Computed values

Task: estimate the DFT-PBEsol result for Ta3WMo2 (Amm2).
Answer: average volume per atom 16.4 Å^3/atom

Q: What does hybrid DFT (HSE06) give for CsCl-type CsH (110) (thickness t = 10.9 Å)?
A: The calculated minimum direct band gap is 3.454 eV.
Experiment gives CsH (Fm-3m) a band gap of 4.4 eV (at zero pressure).

Task: estimate the DFT-PBE result for Zn on the Li site in Li6NiCl8 (Fm-3m) (Zn doping level: 16.7%).
Answer: average nearest-neighbor distance at the 6-coordinate dopant site 2.678 angstrom and relative change in volume per atom 17.59 %

Task: estimate the optB88-vdW result for CaF2-type PtAl2.
Answer: density of states within about 0.4 eV of the Fermi energy 0.397 states/eV per atom

Q: What does DFT-PBE give for a thin (111)-oriented layer of Ti (around 14 angstroms thick, outermost titanium swapped out for niobium)?
A: The average distance from each atom to its closest neighbor is 2.876 angstrom, the vertical height h between the lowest and highest atoms is 11.92 angstrom and the minimum distance d_min from a substitution site to any atom in the rest of the slab is 2.942 angstrom.

Q: What does DFT-PBEsol give for GaAl2AsSb2 (Imm2)?
A: The ΔH_f is -0.18 eV atom⁻¹.

Q: What does RPBE give for Cu3In2AlO6 (C2/m)?
A: The conduction-band effective mass is 0.48 mₑ.

Task: estimate the DFT-PBE result for N on the O site (site 2 of 4) in ZrSi3O8 (C2) (site fraction 1/16).
Answer: total magnetization of the cell 1 Bohr magnetons and largest single-site spin moment (m_max) 0.908 Bohr magnetons

Q: What does DFT (r2SCAN) give for a neutral Ti-on-Ba antisite defect (site 2 of 2) in Ba2SrTi3O9 (Pm) (periodic cell with 30 atoms) (remark: doubtful: the moment doesn't fit the electron count, so bands are partly filled on this k-mesh)?
A: The total magnetization of the cell is 1.875 Bohr magnetons and the largest single-site spin moment (m_max) is 0.785 Bohr magnetons.

Task: estimate the SevenNet-0 (machine-learned potential) result for NbWSi4 (Cmmm).
Answer: bulk modulus B_0 207 GPa

Q: What does PBE+D3(BJ) give for a 2D form of Bi2Te3 (R-3m) (3L)?
A: The average distance from each atom to its closest neighbor is 3.099 angstrom, the vertical height h between the lowest and highest atoms is 27.81 angstrom and the average interlayer spacing is 10.14 angstrom.

Task: estimate the vdW-DF-cx result for Cd substituting for Ga (site 2 of 2) in ScGa2AlO6 (R3) (1 in 8) (remark: doubtful: it includes the strain energy of another functional's geometry).
Answer: ΔE_sub 4.07 eV

Q: What does PET-OMat-S (machine-learned potential) give for a neutral N vacancy in B2NAs (P-4m2) (32 atoms per supercell, pure elements as reference)?
A: The E_form is 3.21 eV.

Q: What does DFT-PBEsol give for Ga on the Al site (next to 8 Al, 1 Nb, 1 Ti and 2 W) in TiNbW2Al12 (Fmmm) (site fraction 1/24)?
A: The a is 7.582 angstrom, the lattice parameter b is 7.615 angstrom, the lattice parameter c is 16.78 angstrom, the average nearest-neighbor distance at the 12-coordinate dopant site is 2.785 angstrom and the relative change in volume per atom is -0.145 %.

Task: estimate the DFT-PBEsol result for Sc2InAl2N5 (R-3m).
Answer: total (electronic + ionic) dielectric constant 34.9

Q: What does r2SCAN+D3(BJ) give for HfZrCl8 (P2)?
A: The mass density is 3.396 g/cm³, the average distance from each atom to its closest neighbor is 2.380 angstrom, the a is 6.195 angstrom, the lattice parameter b is 7.332 angstrom, the lattice parameter c is 6.300 angstrom and the angle between the a and c axes of the conventional cell is 109.0 degrees.